Fe<sub>2</sub>Mn<sub>4</sub>Ni<sub>3</sub>Pt(110) surface in P4mm, film thickness 8.1 Å / PBEsol (remark: doubtful: the cells may be in different spin or electronic states, so their differences needn't come from the stated change) / work function: 4.9 eV
SSe<sub>5</sub>Sn<sub>5</sub> in C2/m / PET-MAD-S 1.6 (machine-learned potential) / volume: 27 Å³ per atom